Simulation summary

P4/mmm MnIr(112) on P2/c InTaO4(110) was studied in r2SCAN+rVV10 (remark: this method failed a lab check: work of separation), where its work per unit area to separate the interface into two free surfaces equals 2.03 J/m².
Within r2SCAN+rVV10, P63/mmc Cd(0001) on P63/mmc Ti(0001) is found to have a work per unit area to separate the interface into two free surfaces of 2.68 J/m², a minimum interfacial distance of 3.00 angstrom and a Φ(Cd) − Φ(Ti) of -0.77 eV.
Within r2SCAN+rVV10, cubic Y₂O₃ (110) on hexagonal SrAs (10-10) is found to have a work per unit area to separate the interface into two free surfaces of 1.24 J/m², a minimum interfacial distance of 2.39 angstrom and an interfacial dipole of -0.92 eV.
Within r2SCAN+rVV10, F-43m GaP(110) on P2/c Lu2WO6(001) is found to have a work per unit area to separate the interface into two free surfaces of 1.43 J/m², a minimum interfacial distance of 1.87 angstrom and an interfacial dipole of 0.96 eV.